Simulation summary

With MACE-MPA-0 (machine-learned potential), we obtain for Al$_3$MnO$_6$ (R3, rhombohedral) a V/N of 9.2 Å^3/atom.